compound & symmetry & method & remark & calculated minimum direct energy gap [eV] \\
\hline
samarium hafnium fluoride (SmHfF$_{7}$) & P2$_{1}$ & HSE06 hybrid DFT & 4f levels left out & 9.31 \\